crystal	space group	case	method	remark	result
monoclinic Pb₂CdSnSe₄	P2/m, monoclinic	neutral Sn on the Cd site (Sn(Cd)), calculated in a cell of 32 atoms	r2SCAN	-	mean outward shift of the defect site's first shell of neighbours 0.091 Å; largest shift of a host atom 0.101 Å
rhombohedral Hf₄Zr₃C₇	R3m, rhombohedral	neutral C vacancy (V(C)) (site 5 of 7), calculated in a cell of 42 atoms	r2SCAN	-	mean outward shift of the defect site's first shell of neighbours 0.109 Å; largest shift of a host atom 0.110 Å
monoclinic In₄Se₃S	Pm, monoclinic	neutral Se vacancy (V(Se)) (site 1 of 3), calculated in a cell of 32 atoms	r2SCAN+D3(BJ)	-	mean outward shift of the defect site's first shell of neighbours -0.318 Å; largest shift of a host atom 0.416 Å
monoclinic Zn₂Sn₂P₃Sb	C2, monoclinic	neutral P vacancy (V(P)) (site 1 of 2), calculated in a cell of 32 atoms	r2SCAN	-	mean outward shift of the defect site's first shell of neighbours 0.049 Å; largest shift of a host atom 0.443 Å
trigonal HfPt₃Se₅Te₃	P3m1, trigonal	neutral Pt vacancy (V(Pt)) (site 3 of 3), calculated in a cell of 36 atoms	r2SCAN+D3(BJ)	-	mean outward shift of the defect site's first shell of neighbours 0.046 Å; largest shift of a host atom 0.196 Å
tetragonal NbPd₆Cu	P4/mmm, tetragonal	neutral Nb vacancy (V(Nb)), calculated in a cell of 32 atoms	r2SCAN	-	mean outward shift of the defect site's first shell of neighbours 0.001 Å; largest shift of a host atom 0.026 Å
trigonal Mg₇In₄Sn	P3̄m1, trigonal	neutral Mg on the In site (Mg(In)) (site 1 of 2), calculated in a cell of 48 atoms	r2SCAN	-	mean outward shift of the defect site's first shell of neighbours 0.013 Å; largest shift of a host atom 0.042 Å
Ti4CuGaN2	P-6m2	neutral Ga-on-N antisite, 32-atom cell	r2SCAN	-	mean outward shift of the defect site's first shell of neighbours 0.221 Å; largest shift of a host atom 0.248 Å
monoclinic In₂Al₂PSb₃	Pm, monoclinic	neutral In vacancy (V(In)) (next to 1 P and 3 Sb), calculated in a cell of 32 atoms	r2SCAN	-	mean outward shift of the defect site's first shell of neighbours -0.312 Å; largest shift of a host atom 0.731 Å
tetragonal Ti₃Ag₄	I4/mmm, tetragonal	neutral Ag vacancy (V(Ag)) (next to 8 Ag and 6 Ti), calculated in a cell of 35 atoms	r2SCAN	-	mean outward shift of the defect site's first shell of neighbours -0.060 Å; largest shift of a host atom 0.200 Å
trigonal NbWV₂S₈	P3m1, trigonal	neutral S vacancy (Vac(S)) (site 6 of 8), calculated in a cell of 36 atoms	r2SCAN+D3(BJ)	-	mean outward shift of the defect site's first shell of neighbours 0.346 Å; largest shift of a host atom 1.467 Å
orthorhombic Hf₃TaN₄	Pmm2, orthorhombic	neutral Ta vacancy (V(Ta)), calculated in a cell of 32 atoms	r2SCAN	-	mean outward shift of the defect site's first shell of neighbours 0.126 Å; largest shift of a host atom 0.146 Å
monoclinic Ca₃YNi₈	Cm, monoclinic	neutral Y on the Ca site (Y(Ca)) (next to 3 Ca, 12 Ni and 1 Y), calculated in a cell of 36 atoms	r2SCAN	-	mean outward shift of the defect site's first shell of neighbours -0.013 Å; largest shift of a host atom 0.059 Å
monoclinic Pt₂Se₃Te	Pm, monoclinic	neutral Se vacancy (V(Se)) (site 3 of 3), calculated in a cell of 24 atoms	r2SCAN+D3(BJ)	-	mean outward shift of the defect site's first shell of neighbours 0.029 Å; largest shift of a host atom 0.096 Å
tetragonal Ca₂Ni₄InSb₃	P4̄m2, tetragonal	neutral Ni vacancy (V(Ni)) (site 1 of 3), calculated in a cell of 30 atoms	r2SCAN	-	mean outward shift of the defect site's first shell of neighbours -0.018 Å; largest shift of a host atom 0.070 Å
hexagonal NiCu₁₅	P6̄m2, hexagonal	neutral Cu vacancy (V(Cu)) (site 2 of 5), calculated in a cell of 48 atoms	r2SCAN	-	mean outward shift of the defect site's first shell of neighbours -0.026 Å; largest shift of a host atom 0.028 Å
tetragonal Sc₅Pt₄Ga	P4/mmm, tetragonal	neutral Pt on the Sc site (Pt(Sc)) (next to 8 Pt and 6 Sc), calculated in a cell of 40 atoms	r2SCAN	doubtful: the result may have an error that comes from the set-up or the analysis	mean outward shift of the defect site's first shell of neighbours -0.016 Å
hexagonal MnAu₂Al	P6₃/mmc, hexagonal	neutral Au on the Al site (Au(Al)), calculated in a cell of 32 atoms	r2SCAN	-	mean outward shift of the defect site's first shell of neighbours 0.117 Å; largest shift of a host atom 0.117 Å
tetragonal Hf₂VZn	P4/mmm, tetragonal	neutral Zn on the Hf site (Zn(Hf)), calculated in a cell of 32 atoms	r2SCAN	-	mean outward shift of the defect site's first shell of neighbours -0.051 Å; largest shift of a host atom 0.132 Å
orthorhombic MgRuO₄	Pnc2, orthorhombic	neutral Mg vacancy (V(Mg)), calculated in a cell of 24 atoms	r2SCAN	-	mean outward shift of the defect site's first shell of neighbours 0.097 Å; largest shift of a host atom 0.160 Å
tetragonal Sr₂Pt₄Zn₃Ga	P4̄m2, tetragonal	neutral Pt vacancy (V(Pt)) (site 1 of 3), calculated in a cell of 30 atoms	r2SCAN	-	mean outward shift of the defect site's first shell of neighbours -0.121 Å; largest shift of a host atom 0.152 Å
tetragonal Nb₈Rh	I4/mmm, tetragonal	neutral Nb vacancy (V(Nb)) (next to 13 Nb and 1 Rh), calculated in a cell of 27 atoms	r2SCAN	-	mean outward shift of the defect site's first shell of neighbours -0.034 Å; largest shift of a host atom 0.104 Å
hexagonal V₂MoB₆	P6/mmm, hexagonal	neutral Mo vacancy (Vac(Mo)), calculated in a cell of 54 atoms	r2SCAN	-	mean outward shift of the defect site's first shell of neighbours -0.078 Å; largest shift of a host atom 0.086 Å
CdZnS2	Pmm2	neutral Cd vacancy (site 1 of 2), 24-atom cell	r2SCAN	-	mean outward shift of the defect site's first shell of neighbours -0.121 Å; largest shift of a host atom 0.182 Å
Ba3Pt7Cu2	R-3m	neutral Ba vacancy (20-fold site), 36-atom cell	r2SCAN	-	mean outward shift of the defect site's first shell of neighbours -0.063 Å; largest shift of a host atom 0.279 Å
monoclinic Ag₂Al	Cm, monoclinic	neutral Al on the Ag site (Al(Ag)) (site 4 of 4), calculated in a cell of 36 atoms	r2SCAN	-	mean outward shift of the defect site's first shell of neighbours -0.014 Å; largest shift of a host atom 0.079 Å
HgZn2Te3	Pm	neutral Zn vacancy (site 3 of 4), 24-atom cell	r2SCAN	-	mean outward shift of the defect site's first shell of neighbours -0.151 Å; largest shift of a host atom 0.198 Å
triclinic AgCu₃In	P1̄, triclinic	neutral Cu on the In site (Cu(In)), calculated in a cell of 30 atoms	PBEsol	-	mean outward shift of the defect site's first shell of neighbours -0.066 Å; largest shift of a host atom 0.179 Å
monoclinic Ti₅Nb₃C₄	Cm, monoclinic	neutral C vacancy (V(C)) (site 1 of 3), calculated in a cell of 24 atoms	r2SCAN	-	mean outward shift of the defect site's first shell of neighbours 0.035 Å; largest shift of a host atom 0.099 Å
rhombohedral Sn₃PS₄F₃	R3, rhombohedral	neutral S vacancy (V(S)) (site 2 of 2), calculated in a cell of 33 atoms	PBEsol	-	mean outward shift of the defect site's first shell of neighbours 0.037 Å; largest shift of a host atom 1.240 Å
tetragonal Ti₂MnFeRh₂Al₂	P4̄m2, tetragonal	neutral Fe on the Mn site (Fe(Mn)), calculated in a cell of 32 atoms	r2SCAN	doubtful	mean outward shift of the defect site's first shell of neighbours -0.018 Å; largest shift of a host atom 0.085 Å
cubic FeZrF₆	-	neutral F vacancy (V(F)), calculated in a cell of 32 atoms	r2SCAN	-	mean outward shift of the defect site's first shell of neighbours -0.135 Å; largest shift of a host atom 0.318 Å